La3Ni4In4 (space group Immm, orthorhombic) by r²SCAN -> mean atomic volume 21.3 Å^3/atom
CaAlGe (space group Pnma, orthorhombic) by r²SCAN -> intraband plasma frequency 3.63 eV, RMS Fermi velocity 6.18 ×10⁵ m/s, resistivity–mean free path product (ρλ) 25.0 ×10⁻¹⁶ Ω m², minimum plasma energy ħω_p 2.30 eV, highest plasma frequency ωp in any direction 4.26 eV, resistivity scaling figure of merit ρλ for the best axis 19.1 ×10⁻¹⁶ Ω m²
Sr3Ga2Ge4 (space group C2/m) by r²SCAN -> imaginary part of the interband dielectric function at 3 eV 23, imaginary part of the interband dielectric function at 5 eV 6.8
CePuO5 (space group C2/c, monoclinic) by r²SCAN -> magnetisation μ0M 0.21 T
MgNiGeO4 (space group Imma, orthorhombic) by GW (G0W0 from r2SCAN) -> computed E_gap 4.23 eV
Hf4CuIn (space group P4/mmm, tetragonal) by r²SCAN -> occupation n_5p per In atom 2.4, centre of gravity of the occupied In 5p states with respect to the Fermi energy -2.94 eV
C16H24N6O6S2 (space group P-1, triclinic) by r2SCAN+rVV10 -> occupation n_2p per C atom 2.8, occupied C 2p band centre relative to the VBM -4.34 eV, occupation n_1s per H atom 0.6, occupied H 1s band centre relative to the VBM -6.22 eV, occupation n_2p per O atom 4.9, occupied O 2p band centre relative to the VBM -3.04 eV
C14H8Mn2MoN12 (space group P-1, triclinic) by r2SCAN+rVV10 -> energy offset ΔE to the next same-spin valence band 0.19 eV
MnSnGeO5 (space group C2/c, monoclinic) by r2SCAN+U shifted to the HSE06 gap -> direct absorption onset at α = 1 μm⁻¹ 4.25 eV, computed excess of the optical onset over the energy gap 1.01 eV, direct absorption onset at α = 10 μm⁻¹ 5.22 eV, direct absorption coefficient at 589 nm 0.00 per μm, theoretical maximum power conversion efficiency of a 0.5 μm thick solar cell from direct absorption 0.3 %
V6FePd (space group Pm-3, cubic) by r²SCAN (remark: metallic, and in good metals electrons carry most of the heat) -> K/μ 1.96, longitudinal acoustic velocity 6.72 km/s, transverse sound velocity 3.71 km/s, average speed of sound 4.13 km/s, Debye temperature θD 522 K, minimum lattice thermal conductivity 1.4 W/m·K
Zr3Cu2Zn (space group P4/mmm, tetragonal) by r²SCAN -> bulk modulus B 117 GPa
Ru2Sb3P (space group Pm, monoclinic) by r²SCAN -> Ru–P nearest-neighbor distance 2.39 Å, Ru–Sb nearest-neighbor distance 2.60 Å
La2SbS (space group R-3m, rhombohedral) by r2SCAN+rVV10 -> La 5d partial density of states at the Fermi level per eV per La atom 0.64, La 4f partial density of states at the Fermi level per eV per La atom 0.12, Sb 5s partial density of states at the Fermi level per eV per Sb atom 0.002, Sb 5p partial density of states at the Fermi level per eV per Sb atom 0.12, S 3p partial density of states at the Fermi level per eV per S atom 0.051
Hf2PdAl (space group P4/nmm) by r²SCAN -> mean atomic volume 18.4 Å^3/atom
CsRb3Cu2P2 (space group Pm, monoclinic) by r2SCAN+rVV10 -> electron m* (∥ b) 0.33 m0, electron mass in a direction 2° away from the perpendicular to the b–c plane 0.50 m0, effective electron mass at 2° to the c direction 0.59 m0
PdSiTe3 (space group C2/m) by r2SCAN+rVV10 -> energy above hull (E_hull) 75 meV/atom, atomisation energy per atom 3.53 eV/atom, density 5.77 g/cm3, spin-orbit-corrected formation energy per atom -0.169 eV/atom